## bare TiN(100), bis(ethylbenzene)molybdenum adsorbed on a full inhibitor layer of 3-hexyne (bound by hexyne → C6H9* + ½ H2; 2.8 per nm²), less one molecule per cell,, 1.78 nm² cell
r2SCAN+rVV10 results
shortest distance from the molecule's H to the surface's Ti: 2.74 Å
height of the precursor's Mo above the undisturbed layer's top heavy atom: 0.1 Å
net Bader charge of the adsorbed molecule: 0.02 e

## product-side complex on the gas-phase abstraction pathway from Ti(CH$_{3}$)Cl$_{3}$ + H to Ti(CH$_{3}$)Cl$_{2}$ + HCl, doublet
ωB97X-D3(BJ) results
Ti-Cl distance (bond that the reaction breaks): 2.53 Å
Ti-Cl Mayer bond order (bond that the reaction breaks): 0.42
H-Cl distance (bond that the reaction forms): 1.31 Å
H-Cl Mayer bond order (bond that the reaction forms): 0.86

## HfAl in Cmcm, No. 63, 0.2 at.% excess Al
r2SCAN + transition-state theory with r2SCAN vibrations results
remark: this method missed its lab check on diffusion in compounds; a lower path may exist
Arrhenius activation energy at 300 °C of the net-transport (not tracer) diffusivity of Hf (along c): 4.02 eV
log10 of the net-transport (not tracer) diffusivity of Hf in cm²/s at 100 °C (along c): -57.1
log10 of the net-transport (not tracer) diffusivity of Hf in cm²/s at 300 °C (along c): -38.4
log10 of the net-transport (not tracer) diffusivity of Hf in cm²/s at 400 °C (along c): -33.1
prefactor of the net-transport (not tracer) diffusivity of Hf (along c): 0.001 cm²/s
activation volume of the net-transport (not tracer) diffusivity of Hf (along c): 1.03 atomic volumes

## first transition state in the aqueous cleavage of the Si-O bond of Si(NHSiH3)(OSiH3)(OH)-OSiH3 (a cluster model of silicon oxynitride) by water, 3 further explicit waters, in pure water, associative path; at this point: Si-O forms
ωB97M-V/SMD//B3LYP-D4 results
Si-O Wiberg bond order (bond to the leaving group): 0.69
intrinsic atomic orbital charge on the central Si: 1.84 e
intrinsic atomic orbital charge on the leaving O: -1.01 e
Si-O Wiberg bond order (forming bond): 0.23

## a-InGaZnO (In:Ga:Zn = 1:1:2), O atom (bonded to 3 In; 2.89 Å from the defect) at an O vacancy holding one H (charge +1; as H on metal; the missing O was bonded to 3 In and 1 Zn; nearest metals Zn at 1.9 Å, In at 2.2 Å, In at 2.3 Å, In at 2.7 Å and Zn at 3.6 Å)
DFT (r2SCAN) results
remark: not checked against measurements; a learned potential made the glass; includes a lasting rearrangement of the glass; without the cell's charged background, about 0.2 eV higher per unit of positive charge; with the core hole its sign may differ
initial-state O 1s binding-energy shift (relative to its element's mean in the defect-free film): -0.20 eV
initial-state O 1s binding-energy shift (relative to the same atom without the defect): 0.07 eV

## HfZrO4 in Pc, vacancy of Hf, polar orthorhombic phase, Hf and Zr in alternate (001) planes, charge -1, spin 1/2, about C1 symmetry, nucleus: Zr with 7 O at 2.04 to 2.29 Å, 5.12 Å from the atom with the most spin
DD-PBE0 on HSE06 geometries results
remark: the state is in doubt; the isotropic part lacks core polarization
axial ⁹¹Zr hyperfine coupling b (A∥ = a + 2b): -0.09 MHz

## amorphous In-Ga-Zn oxide (In:Ga:Zn = 1:1:4), H atom (of a hydroxyl; nearest O at 1.002 and 1.64 Å; its O has Zn at 2.00 Å (which has 4 O), Zn at 2.03 Å (4 O), Zn at 2.08 Å (6 O)) at interstitial H (charge +1; as a hydroxyl; nearest metals Zn at 2.4 Å, Zn at 2.4 Å, Zn at 2.5 Å, Zn at 2.7 Å and Zn at 2.8 Å)
DFT (r2SCAN) results
remark: such values missed their lab check, which had only other elements; a learned potential made the glass
quadrupole coupling C_Q of ²H: 0.189 MHz
field-gradient asymmetry η: 0.01

## ZrO$_{2}$:Mg (Pca2₁, 3.12% cation-site substitution, 1.56% of O sites vacant for charge balance), stress-free, one quasi-random Zr31MgO63 cell, single domain, axis 1 the long one and 3 along the polarization as counted from fluorite
DFT (LDA) results
remark: not checked against measurements
piezoelectric constant e33: -1.60 C/m²
piezoelectric constant e31: -0.97 C/m²
piezoelectric constant e32: -1.66 C/m²
piezoelectric constant e15: -0.16 C/m²
piezoelectric constant e24: 0.77 C/m²

## gas-phase dissociative electron attachment e⁻ + HiPr-fmd → iPr-fmd⁻ + H, parent molecule: N,N'-diisopropylformamidine
ωB97M-V//ωB97X-D3(BJ) results
remark: not checked against measurements
thermochemical threshold energy at 0 K: 2.11 eV

## an isolated pair of neutral Si and Ba atoms, lowest electronic state found, relative to the separate atoms
scalar-relativistic r2SCAN results
remark: not checked against measurements
interaction energy (1.2 Å apart): 73.49 eV
interaction energy (1.3 Å apart): 50.02 eV
interaction energy (1.4 Å apart): 33.48 eV
interaction energy (1.5 Å apart): 22.02 eV
interaction energy (1.6 Å apart): 14.19 eV
interaction energy (1.8 Å apart): 5.278 eV

## missing O atom with N added, near the boundary of amorphous Al$_{2}$O$_{3}$ on amorphous InGaZn$_{4}$O$_{7}$, 0.1 Å into the amorphous Al2O3 from interface 1
DFT (r2SCAN) results
remark: one site in one model; a metastable level in HSE06; the glass itself may hold the carrier; the same calculation in HSE06 missed its lab check
transition level above valence band of amorphous InGaZn4O7 (+1/0): 0.75 eV
transition level above valence band of amorphous InGaZn4O7 (0/-1): 0.60 eV

## gas-phase ion-pair formation e⁻ + Co(allyl)(CO)2 → Co(CO)2⁺ + allyl⁻ + e⁻
B2GP-PLYP-D3(BJ)//ωB97X-D3(BJ) results
remark: not checked against measurements
thermochemical threshold energy at 0 K: 10.18 eV